HISS+SOC predicts that AsCaHg (C2/m, No. 12) has a calculated band gap of 0.68 eV.

rev-vdW-DF2 predicts that HgSe3Zn2 (P1, No. 1) has an electron effective mass of 0.22 electron masses.

PET-MAD-S 1.6 (machine-learned potential) gives Mo6Nb3Si4V3 (P1, No. 1) a bulk modulus of 192 GPa.

r²SCAN predicts that a neutral Al interstitial in Al8As7Sb (Cm) (48-atom cell, from the pure elements) (remark: doubtful) has a formation energy of 3.51 eV.

GGA-PBEsol gives a (110)-oriented AgHf3Mn2 surface (P4/mmm, No. 123) (6.6 Å slab) a surface energy of 2.13 J/m².

r²SCAN gives a substitutional Mn impurity at the Ti site (14-fold site) in CoGa2Ti6 (P-62m, No. 189) (5.56% Mn-doped) a lattice constant a of 7.285 Å, a lattice constant c of 3.081 Å, a mean distance from the doped site to its 2 nearest neighbours of 2.478 Å and a change in volume per atom of -0.654 %.

r²SCAN predicts that a substitutional K impurity at the Ca site in monocalcium aluminate (P2_1/m, No. 11) (1 in every 4 substituted) has a lattice constant a of 5.587 Å, a lattice constant b of 3.753 Å, a lattice constant c of 7.218 Å, a mean distance from the doped site to its 7 nearest neighbours of 2.567 Å and a change in volume per atom of 2.535 %.

HSE06+D3(BJ) predicts that a 2D slab of Mo3ReS10Ta (Cm, No. 8) (1 ML) (remark: doubtful: it includes the strain energy of another functional's geometry) has a formation energy of -0.91 eV per atom.